- Hf6ZrC3N4 [C2/m], neutral N vacancy (next to 3 Hf and 3 Zr), 42-atom cell: HSE06 density of states within about 0.4 eV of the Fermi energy 0.182 states/eV per atom
- Ag3BiTe4 [C2/m]: HISS density of states within about 0.4 eV of the Fermi energy 0.330 states/eV per atom
- Fe6GaGe [P-6m2], neutral vacancy on the Fe sublattice (site 2 of 2), calculated in a cell of 24 atoms: r2SCAN density of states within about 0.4 eV of the Fermi energy 0.577 states/eV per atom, degree of spin polarisation around E_F -34.91 %, M_tot per cell 41.39 μB, maximum local spin moment 2.585 μB
- ScAgZn2 [Fm-3m], neutral vacancy on the Sc sublattice, calculated in a cell of 32 atoms: PBEsol density of states within about 0.4 eV of the Fermi energy 0.434 states/eV per atom
- Ni2AgIn3 [Cmmm], Au substituting for Ag, 1 in 6: HISS density of states within about 0.4 eV of the Fermi energy 0.291 states/eV per atom
- PtAu4Ag [Cmmm], neutral vacancy on the Pt sublattice, calculated in a cell of 36 atoms: r2SCAN+SOC density of states within about 0.4 eV of the Fermi energy 0.314 states/eV per atom
- Zr6MnIn2 [P-62m], neutral Mn-on-In antisite, 27-atom cell: HSE12s density of states within about 0.4 eV of the Fermi energy 0.974 states/eV per atom
- IrPtSi [F-43m], Ge substituting for Si, 1 in 8: r2SCAN density of states within about 0.4 eV of the Fermi energy 0.308 states/eV per atom
- Li2ReO3 [R-3c], neutral Li interstitial, 48-atom cell: PBEsol (remark: doubtful) density of states within about 0.4 eV of the Fermi energy 0.294 states/eV per atom, degree of spin polarisation around E_F 2.03 %, M_tot per cell 0.290 μB, maximum local spin moment 1.008 μB
- Na3HgF6 [R3], In substituting for Hg, 1 in 4: r2SCAN+D3(BJ)+SOC (remark: doubtful: the average over energy may be far from the value at the Fermi level itself, and can even change the other way) density of states within about 0.4 eV of the Fermi energy 0.415 states/eV per atom
- ZrNbO4 [I4_1md]: LDA density of states within about 0.4 eV of the Fermi energy 0.501 states/eV per atom
- WVS4 [P-3m1]: r2SCAN+D3(BJ) density of states within about 0.4 eV of the Fermi energy 0.158 states/eV per atom, degree of spin polarisation around E_F -53.04 %, maximum local spin moment 0.951 μB
- L10 VRh, Cd substituting for Rh, substituted fraction x = 1/16: r2SCAN density of states within about 0.4 eV of the Fermi energy 0.946 states/eV per atom
- MoMnGaN [P-3m1], neutral Mn-on-Ga antisite, 32-atom cell: r2SCAN density of states within about 0.4 eV of the Fermi energy 0.584 states/eV per atom, degree of spin polarisation around E_F -26.76 %, M_tot per cell 22.02 μB, maximum local spin moment 3.611 μB
- Nb3Br8, neutral Br vacancy (site 2 of 4) in a sheet, 33-atom cell: HSE06 density of states within about 0.4 eV of the Fermi energy 0.266 states/eV per atom
- TiRu3P2 [Pmc2_1]: HSE06 density of states within about 0.4 eV of the Fermi energy 0.169 states/eV per atom
- TiPt [P4/mmm], neutral Ti-on-Pt antisite, 32-atom cell: HSE06 density of states within about 0.4 eV of the Fermi energy 0.678 states/eV per atom
- Zr3IrRhAuZn3 [P3], neutral vacancy on the Zn sublattice, calculated in a cell of 27 atoms: AM05 density of states within about 0.4 eV of the Fermi energy 0.613 states/eV per atom
- Co3Ag [P-6m2], Zn substituting for Ag, substituted fraction x = 1/9: r2SCAN (remark: doubtful: the cells may differ in a second way, such as a distortion that only some of them made, so their differences needn't come from the stated change) density of states within about 0.4 eV of the Fermi energy 0.753 states/eV per atom, M_tot per cell 50.1 μB, maximum local spin moment 2.048 μB
- Ta2Nb2RuCo7 [C2/m], Au substituting for Co (site 3 of 4), substituted fraction x = 1/21: HSE06 density of states within about 0.4 eV of the Fermi energy 0.835 states/eV per atom
- TiMoS2Se2 [P3m1]: GFN1-xTB (tight binding) (remark: doubtful: it relaxed to a cell whose proportions differ from the given one's by over 8%) density of states within about 0.4 eV of the Fermi energy 0.557 states/eV per atom
- Cd5HgO6 [C2/m], Zn substituting for Cd (site 2 of 3), substituted fraction x = 1/15: vdW-DF-C09 (remark: doubtful: the average over energy may be far from the value at the Fermi level itself, and can even change the other way) density of states within about 0.4 eV of the Fermi energy 0.297 states/eV per atom
- La3Pd [Cmcm], neutral vacancy on the La sublattice (14-fold site), calculated in a cell of 24 atoms: r2SCAN density of states within about 0.4 eV of the Fermi energy 1.267 states/eV per atom
- SnSi5C2 [Pmm2]: LDA density of states within about 0.4 eV of the Fermi energy 0.293 states/eV per atom
- Ta3Mn [P4/mmm], Hf substituting for Ta (13-fold site), substituted fraction x = 1/24: HSE06 density of states within about 0.4 eV of the Fermi energy 0.536 states/eV per atom
- Bi2Te3-type In2Te3 [R-3m]: r2SCAN-L density of states within about 0.4 eV of the Fermi energy 0.322 states/eV per atom
- RhPdIn2 [P4/mmm]: r2SCAN density of states within about 0.4 eV of the Fermi energy 0.426 states/eV per atom
- Pt9Pd2Zn [P4/mmm], neutral vacancy on the Pt sublattice (site 3 of 4), calculated in a cell of 48 atoms: r2SCAN+SOC density of states within about 0.4 eV of the Fermi energy 1.093 states/eV per atom
- BaPtIn5 [P4/mmm], neutral vacancy on the In sublattice (3-fold site), calculated in a cell of 28 atoms: LDA density of states within about 0.4 eV of the Fermi energy 0.433 states/eV per atom
- 1T-NbS2 [P-3m1], Ni substituting for Nb, substituted fraction x = 1/9: rev-vdW-DF2 density of states within about 0.4 eV of the Fermi energy 0.511 states/eV per atom
- α-Ta2C, Cl substituting for C, 11.1% Cl substitution: PBEsol density of states within about 0.4 eV of the Fermi energy 0.364 states/eV per atom
- LaPtSn2 [P2_1/m], K substituting for La (15-fold site), substituted fraction x = 1/8: vdW-DF-cx density of states within about 0.4 eV of the Fermi energy 0.386 states/eV per atom